First-principles data

Compound; Case; Theory; Remark; G_ads (harmonic), 10 Pa, 200 °C [eV]; G_ads (harmonic), 10 Pa, 300 °C [eV]; G_ads (harmonic), 10 Pa, 400 °C [eV]
Hhfac adsorbed on Ir(111); Hhfac: hexafluoroacetylacetone (enol); rev-vdW-DF2; this method missed its lab check on binding energies; -0.19; 0.13; 0.44
C2H4 adsorbed on Si-terminated IrSi(011) (axes b < a < c); -; r2SCAN+rVV10//rev-vdW-DF2; the same calculation in rev-vdW-DF2 missed its lab check on binding energies; -0.16; 0.09; 0.35
adsorbed Al(CH3)2F on Rh(211); -; optB88-vdW//rev-vdW-DF2; "the same calculation in rev-vdW-DF2 missed its lab check on binding energies; some starts fell apart, so it may be short-lived"; -0.96; -0.70; -0.43
CH3N(CH3)CHCH2 on the mixed aluminum/nickel-terminated NiAl (110) surface; -; r2SCAN+rVV10//rev-vdW-DF2; the same calculation in rev-vdW-DF2 missed its lab check on binding energies; 0.27; 0.56; 0.84
adsorbed SiH2Br2 on Mo(111); -; r2SCAN+rVV10//rev-vdW-DF2; "the same calculation in rev-vdW-DF2 missed its lab check on binding energies; some starts fell apart, so it may be short-lived"; 0.19; 0.43; 0.67
adsorbed Al(CH3)2F on W(110); -; r2SCAN+rVV10//rev-vdW-DF2; "the same calculation in rev-vdW-DF2 missed its lab check on binding energies; a bond is so stretched that an adsorbate may be little more than its pieces; some starts fell apart, so it may be short-lived"; -0.99; -0.69; -0.40
adsorbed CH3CH(CH3)CHC(CH3)CH3 on Ru(10-11); -; optB88-vdW//rev-vdW-DF2; the same calculation in rev-vdW-DF2 missed its lab check on binding energies; -0.09; 0.21; 0.51
Al(CH3CH(CH2)CH3)2(CH2CHCH2) adsorbed on Al/Rh-terminated RhAl(110); -; r2SCAN+rVV10//rev-vdW-DF2; "the same calculation in rev-vdW-DF2 missed its lab check on binding energies; a bond is so stretched that an adsorbate may be little more than its pieces"; -1.47; -1.17; -0.86
CH3OH adsorbed on Al-terminated γ-TiAl(110); -; rev-vdW-DF2; this method missed its lab check on binding energies; 0.45; 0.68; 0.91
SiF3I adsorbate on the silicon-terminated (112) face of tetragonal-phase WSi2; -; optB88-vdW//rev-vdW-DF2; the same calculation in rev-vdW-DF2 missed its lab check on binding energies; 0.76; 1.00; 1.24
adsorbed TiI3 on the Si termination of C49-TiSi2(021) (indexed with a < c < b); -; RPBE//rev-vdW-DF2; the same calculation in rev-vdW-DF2 missed its lab check on binding energies; 0.13; 0.41; 0.70
cyclo[CH2CH2CH2CHCH] surface species on nickel (111); -; r2SCAN+rVV10//rev-vdW-DF2; the same calculation in rev-vdW-DF2 missed its lab check on binding energies; -0.07; 0.20; 0.46
TiBr3 adspecies on the Al termination of Al3Ti(110); -; r2SCAN+rVV10//rev-vdW-DF2; "the same calculation in rev-vdW-DF2 missed its lab check on binding energies; may include the slab's own magnetism; the program warned about an electronic state"; -1.39; -1.11; -0.83
cyclo[C(CH2CH3)(SiH3)CHCHCHCH] on Ni-terminated δ-Ni2Si(100) (axes b < a < c); -; rev-vdW-DF2; this method missed its lab check on binding energies; -1.56; -1.24; -0.93
SiCl3OH adsorbed on Si-terminated tetragonal MoSi2(112); -; r2SCAN+rVV10//rev-vdW-DF2; the same calculation in rev-vdW-DF2 missed its lab check on binding energies; 0.69; 0.95; 1.20
Al(Me-amd)(CH3)2 adsorbed on Al/Co-terminated CoAl(110); Me-amd: N,N'-dimethylacetamidinate; r2SCAN+rVV10//rev-vdW-DF2; "the same calculation in rev-vdW-DF2 missed its lab check on binding energies; a bond is so stretched that an adsorbate may be little more than its pieces; the slab's lower magnetic state isn't used"; -0.77; -0.44; -0.11
CH3 adspecies on the Si termination of NbSi2(10-12); -; rev-vdW-DF2; this method missed its lab check on binding energies; -1.28; -1.03; -0.79
CH3NCH2(ads) on TiSi(210) (Si-term., b < c < a); -; optB88-vdW//rev-vdW-DF2; the same calculation in rev-vdW-DF2 missed its lab check on binding energies; -0.29; -0.01; 0.26
cyclo[C(CH2CH3)(SiCl3)CHCHCHCH] adsorbed on Ni/Si-terminated NiSi(010) (axes b < a < c); -; rev-vdW-DF2; this method missed its lab check on binding energies; -0.56; -0.24; 0.08
TaCl5 adspecies on the Al termination of Al3Ta(110); -; RPBE//rev-vdW-DF2; the same calculation in rev-vdW-DF2 missed its lab check on binding energies; 0.45; 0.72; 0.99
RhF4* on the Si-terminated RhSi(011) surface (MnP structure type, axes b < a < c); -; rev-vdW-DF2; this method missed its lab check on binding energies; -4.47; -4.19; -3.91
SiH3OC(CH3)(CHC(CH3)(O)) adsorbed on Co/Si-terminated CoSi(100); -; RPBE//rev-vdW-DF2; "the same calculation in rev-vdW-DF2 missed its lab check on binding energies; a lower, chelated state may have been missed"; 0.51; 0.83; 1.15
atomic I adsorbed on Sc/Si-terminated ScSi(010) (axes c < a < b); -; RPBE//rev-vdW-DF2; "the same calculation in rev-vdW-DF2 missed its lab check on binding energies; the program warned about an electronic state"; -2.46; -2.26; -2.06
Co(acac)2 adsorbed on Co/Si-terminated CoSi2(110); acac: acetylacetonate; optB88-vdW//rev-vdW-DF2; the same calculation in rev-vdW-DF2 missed its lab check on binding energies; -1.48; -1.14; -0.80
Al(CH₃CH(CH₂)CH₃)2Cl* on Al₃Sc(111) with mixed Al/Sc termination; -; rev-vdW-DF2; this method missed its lab check on binding energies; -0.44; -0.14; 0.16
AlH2I on the mixed aluminum/iridium-terminated IrAl (110) surface; -; RPBE//rev-vdW-DF2; "the same calculation in rev-vdW-DF2 missed its lab check on binding energies; a bond is so stretched that an adsorbate may be little more than its pieces"; -1.81; -1.55; -1.30
O2 adsorbed on Si-terminated ZrSi2(021) (axes c < a < b); -; rev-vdW-DF2; "this method missed its lab check on binding energies; some starts fell apart, so it may be short-lived"; -1.71; -1.46; -1.22